1. C6H14F4N2O2Zr (space group P-1, no. 2): r2SCAN+rVV10 me* at 18° from [1−10] 6.0 m₀, conduction-band effective mass at 18° from the normal to the (001) plane 18 m₀
2. BaInAlTe4 (space group P4/nbm, no. 125): r2SCAN+rVV10 elastic constant C11 38.7 GPa, elastic constant C12 15.3 GPa, elastic constant C13 13.9 GPa, elastic constant C33 58.4 GPa, elastic constant C44 12.5 GPa, elastic constant C66 13.8 GPa
3. MgPd2F8 (space group C2/m, no. 12): DFT (r2SCAN) elastic constant C46 3.0 GPa
4. Ag8Sb5As3S16 (space group P1, no. 1): DFT (r2SCAN) elastic constant C45 0.0 GPa, elastic constant C46 -0.2 GPa, elastic constant C56 -2.0 GPa
5. La2PtZn4Ge3 (space group P-4m2, no. 115): DFT (r2SCAN) mean net atomic charge of La from Bader analysis 1.54 e, mean net atomic charge of Pt from Bader analysis -1.24 e, mean net atomic charge of Zn from Bader analysis 0.13 e, mean net atomic charge of Ge from Bader analysis -0.78 e
6. NaReO2F2 (space group Cmcm, no. 63): hybrid DFT (HSE06) size of the largest magnetic moment inside any rhenium atomic sphere 0.60 μ_B
7. Ac2FeRhO6 (space group P21/c, no. 14): hybrid DFT (HSE06) calculated Eg (direct) 2.88 eV, calculated E_gap with SO coupling 2.75 eV
8. CaMg3In2 (space group C2/m, no. 12): DFT (r2SCAN) shortest Mg–In bond length 2.88 angstrom, shortest Ca–In bond length 3.33 angstrom
9. Hf6SnSb2 (space group P-62m, no. 189): DFT (r2SCAN) CIELAB lightness 82, a* -6, colour coordinate b* 18, chroma C* 18
10. Cr3Pd7 (space group C2/m, no. 12): DFT (r2SCAN) elastic constant C11 253 GPa, elastic constant C12 134 GPa, elastic constant C13 97.4 GPa, elastic constant C22 216 GPa, elastic constant C23 135 GPa, elastic constant C33 257 GPa
11. YBi5 (space group Cmmm, no. 65): r2SCAN+rVV10 mean net atomic charge of Y from Bader analysis 1.55 e, mean net atomic charge of Bi from Bader analysis -0.31 e
12. Sr2ScS3 (space group P-3m1, no. 164): DFT (r2SCAN) DOS at EF 0.32 per eV per atom
13. Li3GdAs2 (space group P-3m1): DFT (r2SCAN) ΔEf -1.1 eV per atom
14. Tl2Sc2UTe6 (space group C2/m, no. 12): r2SCAN+rVV10 per-atom electron population of the occupied Tl(6s) states 1.9, occupied Tl 6s band centre relative to the VBM -4.90 eV, per-atom electron population of the occupied Tl(6p) states 1.1, per-atom electron population of the occupied Sc(3d) states 1.7, occupied Sc 3d band centre relative to the VBM -2.09 eV, per-atom electron population of the occupied U(6d) states 2.5
15. Sr2Bi3 (space group Pnna): r2SCAN+rVV10 distance between nearest bismuth atoms 3.09 angstrom, shortest Sr–Bi bond length 3.41 angstrom
16. BaRhSb (space group P213, no. 198): r2SCAN+rVV10 unscreened Drude plasma energy 2.23 eV, lowest plasmon frequency 11.21 eV, solar absorptivity of the opaque material 50 %, daylight transmittance of a 10 nm film 29 %, avg. Im ε_inter for λ from 800 to 2500 nm 24